First-principles data

- Zn at the Σ9 (221)[1-10] symmetric tilt grain boundary in bcc Mo, substituting for Mo 0.8 Å from the boundary plane, one solute atom per 0.89 nm²: r2SCAN (remark: this method missed its lab check) solute binding energy relative to a substitutional site in bulk Mo, negative if bound -0.68 eV